DFT results

When the reaction Ir(CH2CHCHCH2)(Cp)* → Ir(Cp)* + CH2CHCHCH2* on Ir(111) precovered with 7.4 O per nm² (1.61 nm² cell) is calculated with rev-vdW-DF2 (remark: this method missed its lab check on clean surfaces' barriers; DFT didn't follow the whole path), the forward barrier Ea,fwd, referenced to the adsorbed reactant is 0.91 eV and the ETS relative to the gas-phase reactant is -0.23 eV.
When the reaction Hf(NH)F3* → Hf(NH)F2* + F* on Hf/N-terminated HfN(100) is calculated with r²SCAN+rVV10//rev-vdW-DF2 (remark: the same calculation in rev-vdW-DF2 missed its lab check), the forward barrier Ea,fwd, referenced to the adsorbed reactant is 1.48 eV.
We ran RPBE//rev-vdW-DF2 on CH3NH2(ads) → CH2NH2(ads) + H(ads) on Al/Cu-terminated θ-CuAl2(101) and found that its forward barrier Ea,fwd, referenced to the adsorbed reactant is 1.84 eV and its ETS relative to the gas-phase reactant is 1.27 eV.
When the reaction SiH2I2* → SiH2I* + I* on Si-terminated CoSi2(111) precovered with 5.4 Co per nm² (1.12 nm² cell) is calculated with RPBE//rev-vdW-DF2 (remark: an adsorbed state may be short-lived; it may split as it lands; the saddle has no imaginary mode on a rigid slab; the barrier may be too low, as DFT didn't follow the whole path; an earlier saddle may be higher), the forward barrier Ea,fwd, referenced to the adsorbed reactant is 0.16 eV.
We ran RPBE//rev-vdW-DF2 on the AlH2I* → AlHI* + H* step on a η2-CuAl(001) slab with Al/Cu termination, Miller indices referred to axes b < c < a (remark: a lower path, on which other bonds change too, may exist; the barrier may be too low, as DFT didn't follow the whole path) and found that its forward barrier Ea,fwd, referenced to the adsorbed reactant is 0.94 eV and its ETS relative to the gas-phase reactant is -0.75 eV.
When H abstraction, Mo((CH3)3CN)2(N(CH3)2)2(ads) → Mo(CH3C(CH2)(CH3)N)((CH3)3CN)(N(CH3)2)2(ads) + H(ads), on Mo(321) with 7.8 O atoms/nm² preadsorbed (periodic surface cell of 1.67 square nanometres) is calculated with r²SCAN+rVV10//rev-vdW-DF2 (remark: the same calculation in rev-vdW-DF2 missed its lab check on clean surfaces' barriers; the layer rearranges into a higher form than its reference, and a lower one may exist; it may split as it lands), the forward barrier Ea,fwd, referenced to the adsorbed reactant is 0.83 eV.
We ran optB88-vdW//rev-vdW-DF2 on the surface reaction SiF2N(CH3)2(a) → SiFN(CH3)2(a) + F(a) on the Si termination of HfSi(210) (unit cell axes b < c < a) (remark: the same calculation in rev-vdW-DF2 missed its lab check) and found that its forward barrier Ea,fwd, referenced to the adsorbed reactant is 0.27 eV.
When the surface reaction CCHCHCHCC* → CHCHCHC* + C2* on the Si termination of TiSi(210) indexed with b < c < a is calculated with r²SCAN+rVV10//rev-vdW-DF2 (remark: the same calculation in rev-vdW-DF2 missed its lab check; a much lower path may exist), the forward barrier Ea,fwd, referenced to the adsorbed reactant is 1.65 eV.
We ran optB88-vdW//rev-vdW-DF2 on the reaction Rh(EtCp)(chd)* → Rh(EtCp)* + chd* on Rh(111) precovered with 5.7 NH per nm² (1.57 nm² cell, chd: 1,3-cyclohexadiene) (remark: the same calculation in rev-vdW-DF2 missed its lab check on clean surfaces' barriers; the path may rise further; a lower path may have been missed; only an estimate, as no saddle converged) and found that its forward barrier Ea,fwd, referenced to the adsorbed reactant is 1.58 eV and its ETS relative to the gas-phase reactant is 0.36 eV.
When HCHO* → HCO* + H* on Si-terminated ZrSi2(021) (c < a < b) is calculated with rev-vdW-DF2 (remark: this method missed its lab check), the forward barrier Ea,fwd, referenced to the adsorbed reactant is 1.13 eV and the ETS relative to the gas-phase reactant is -0.77 eV.
We ran optB88-vdW//rev-vdW-DF2 on the reaction Al(CH3)3* → Al(CH3)2* + CH3* on Ru(10-15) precovered with 1.8 acac per nm² (1.69 nm² cell, acac: acetylacetonate) (remark: the same calculation in rev-vdW-DF2 missed its lab check on clean surfaces' barriers) and found that its forward barrier Ea,fwd, referenced to the adsorbed reactant is 0.01 eV and its ETS relative to the gas-phase reactant is -2.57 eV.
When loss of one O atom from adsorbed CH3C(O)CHC(CH2)O to the surface, forming CH3CCHC(CH2)O* and O*, on Al-terminated NiAl(100) is calculated with rev-vdW-DF2 (remark: this method missed its lab check), the forward barrier Ea,fwd, referenced to the adsorbed reactant is 0.51 eV.
We ran optB88-vdW//rev-vdW-DF2 on loss of one H atom from adsorbed CH3CH(CH3)N to the surface, forming CH3C(CH3)N* and H*, on Al-terminated Ni2Al3(10-11) (remark: the same calculation in rev-vdW-DF2 missed its lab check) and found that its forward barrier Ea,fwd, referenced to the adsorbed reactant is 0.63 eV.
When the surface reaction SiH2I2* → SiHI2* + H* over NiSi(111) (Ni/Si termination) at an iPr-amd coverage of 1.3 per nm² (1.54 nm² cell, iPr-amd: N,N'-diisopropylacetamidinate) is calculated with RPBE//rev-vdW-DF2 (remark: an adsorbed state may be short-lived; the reactant is unbound in this method, so this means little), the forward barrier Ea,fwd, referenced to the adsorbed reactant is 1.01 eV.
We ran rev-vdW-DF2 on the reaction Ti(CH3CH(CH2)CH3)CpCl2* → TiCpCl2* + CH3CH(CH2)CH3* on Al-terminated γ-TiAl(110) (remark: this method missed its lab check; a lower path, on which other bonds change too, may exist) and found that its forward barrier Ea,fwd, referenced to the adsorbed reactant is 0.83 eV.
We ran rev-vdW-DF2 on the elementary step cyclo[CH(SiH2)CHCHCHCH]* → cyclo[CH(SiH)CHCHCHCH]* + H* on the Si/Ti-terminated Ti5Si3(0001) surface (remark: this method missed its lab check; the program warned about an electronic state; the barrier may be too low, as DFT didn't follow the whole path) and found that its forward barrier Ea,fwd, referenced to the adsorbed reactant is 0.68 eV.
When IrCl(CO)3* ⟶ IrCl(CO)2* + CO* on Al/Ir-terminated IrAl(110) with an H areal density of 7.8 atoms per nm² (periodic surface cell of 1.02 square nanometres) is calculated with rev-vdW-DF2 (remark: this method missed its lab check on clean surfaces' barriers; a bond is so stretched that an adsorbate may be little more than its pieces; an adsorbed state may be short-lived; the layer rearranges into a higher form than its reference, and a lower one may exist; further bonds break past the saddle), the forward barrier Ea,fwd, referenced to the adsorbed reactant is 0.49 eV.
We ran RPBE//rev-vdW-DF2 on the surface reaction SiH3Cl* → SiH3* + Cl* over CoSi(100) (Co/Si termination) at an iPr-amd coverage of 1.3 per nm² (1.56 nm² cell, iPr-amd: N,N'-diisopropylacetamidinate) (remark: it may split as it lands; the barrier may be too high, as the path starts above the reactants' lowest state) and found that its forward barrier Ea,fwd, referenced to the adsorbed reactant is 0.70 eV.
When the reaction CH3CHCH2* → CH2CHCH2* + H* on Al/Rh-terminated RhAl(110) precovered with 5.9 Al(CH3) per nm² (1.01 nm² cell) is calculated with rev-vdW-DF2 (remark: this method missed its lab check on clean surfaces' barriers; the layer rearranges into a higher form than its reference, and a lower one may exist), the forward barrier Ea,fwd, referenced to the adsorbed reactant is 2.52 eV and the ETS relative to the gas-phase reactant is 2.32 eV.
We ran rev-vdW-DF2 on *Al(CH3)2Cl decomposition to *Al(CH3)Cl + *CH3 over the Al-terminated (110) facet of Al3Ti already covered by 8.6 Br adatoms per nm² (periodic surface cell of 1.4 square nanometres) (remark: this method missed its lab check on clean surfaces' barriers; the surface itself rearranges; the layer rearranges into a lower form than its reference; the layer has a lower arrangement that the search missed; counts from the reactant's rearranged layer; the top may be too high, as its layer is in a higher form than the reactant's; may include a further rebuilding of the surface; a lower path, on which other bonds change too, may exist; only an estimate, as no saddle converged) and found that its forward barrier Ea,fwd, referenced to the adsorbed reactant is 4.28 eV.
When SiFCH3* dissociation into CH3* and SiF* on Pt(111) is calculated with r²SCAN+rVV10//rev-vdW-DF2 (remark: the same calculation in rev-vdW-DF2 missed its lab check), the forward barrier Ea,fwd, referenced to the adsorbed reactant is 0.45 eV.
We ran optB88-vdW//rev-vdW-DF2 on the reaction AlH3(N(CH3)3)* → AlH3* + N(CH3)3* on Al/Co-terminated CoAl(110) precovered with 3.3 CH2CHCH2 per nm² (0.91 nm² cell) (remark: the same calculation in rev-vdW-DF2 missed its lab check on clean surfaces' barriers; only an estimate, as no saddle converged) and found that its forward barrier Ea,fwd, referenced to the adsorbed reactant is 0.44 eV and its ETS relative to the gas-phase reactant is -2.22 eV.
When the reaction SiHCl3* → SiHCl2* + Cl* on Si-terminated C54-TiSi2(111) precovered with 4.4 CH3CH(CH3)O per nm² (1.36 nm² cell) is calculated with RPBE//rev-vdW-DF2 (remark: the surface itself rearranges; the layer rearranges into a lower form than its reference; the layer has a lower arrangement that the search missed; counts from the reactant's rearranged layer; the search may have missed a lower arrangement of the layer; the barrier may be too low, as DFT didn't follow the whole path; a lower path may have been missed; the reactant is unbound in this method, so this means little), the forward barrier Ea,fwd, referenced to the adsorbed reactant is 2.61 eV.
When MoOCl4(ads) → MoCl4(ads) + O(ads) on Mo3Si(110) (Si termination, I precoverage 5.2 nm⁻²) (periodic surface cell of 1.35 square nanometres) is calculated with RPBE//rev-vdW-DF2 (remark: the layer rearranges into a higher form than its reference, and a lower one may exist), the forward barrier Ea,fwd, referenced to the adsorbed reactant is 2.05 eV and the ETS relative to the gas-phase reactant is 1.58 eV.